First-principles data

Crystal	Space group	System	Theory	Remark	Theoretical smallest direct gap [eV]	experiment
BaSe₂	I4/mmm	-	r2SCAN+D3(BJ)	-	1.361	-
SnTiBa₂O₆	P4/mmm	(001) plane strained biaxially by -1%	AM05	-	2.086	-
8H-ZnS	-	(0001) plane strained biaxially by -3%	GLLB-SC	-	3.734	unstrained ZnS (8H, P63mc): band gap 3.83 eV
Al₄TeSe₂S	P3m1	-	LDA	-	1.267	-
SnSi3C4	P-43m	-	PBEsol	-	1.804	-
beta-MoSi2	P6222	-	HSE06	-	1.108	-
Sc₂Ge₂Se₅	P3̄m1	-	HSE06	-	1.192	-
Hg₃MgS₃Se	Pm	(001) plane strained biaxially by +1%	PBE	doubtful: the gap is so narrow that the bands may be crossed or inverted	0.049	-
Ba2HfZrO6	P4/mmm	at 3 GPa	vdW-DF	-	3.613	-
anti-K2NiF4-type Ca₄Sb₂O	-	(001) plane strained biaxially by -2%	WC	-	1.043	-
TiHfPb₂O₆	I4mm	-	r²SCAN	-	3.087	-
CsCl	Pm3̄m	(110) plane strained biaxially by -4.5%	GW (G₀W₀@LDA)	-	7.450	unstrained CsCl (Pm-3m): band gap 8.3 eV